First-principles data

We ran PBEsol+U on BaK2MnO8V2 [P-3m1] (+2% biaxial strain in the (11-20) plane, other dimensions held) and found that its net magnetization is 0.36 Bohr magnetons per atom.
We ran r2SCAN+rVV10 on HfS3TeV [P3m1] (+1.5% biaxial strain in the (0001) plane) and found that its net magnetization is 0.20 Bohr magnetons per atom.
When Nb2S10Sn3 [C2/m] (+3% shear strain between [010] and [100]) is calculated with rVV10, the calculated minimum direct band gap is 0.752 eV.
We ran r²SCAN on CaRhO6Br [P312] (on the lattice of SrRhO6Br) and found that its reciprocal of the direction-averaged inverse hole effective mass is 1.797 m₀, its Hill shear modulus is 44.34 GPa, its aggregate Young's modulus Y (VRH) is 111.8 GPa, its elastic constant C11 is 216.3 GPa and its elastic constant C12 is 83.92 GPa.
We ran r²SCAN on CoFe5Pt6 [Immm] and found that its DOS within ~0.4 eV of EF is 0.559 states/eV per atom, its DOS spin polarization near EF is -48.60 % and its largest single-site spin moment (m_max) is 3.369 μ_B.
When Cu6MoO8 [Pm-3] is calculated with SevenNet-0 (machine-learned potential), the Hill shear modulus is 16.99 GPa, the aggregate Young's modulus Y (VRH) is 48.72 GPa, the elastic constant C11 is 196.6 GPa, the elastic constant C12 is 86.18 GPa, the elastic constant C44 is 5.49 GPa and the Poisson's ratio νH in the Hill approximation is 0.434.
When Ba2BrKO6 [R-3] is calculated with GAM (remark: without LO-TO splitting), the ω_max(Γ) is 631 cm-1.
When CaCl8MgSr2 [Cmmm] is calculated with HSE, the ΔEf is -2.41 eV per atom.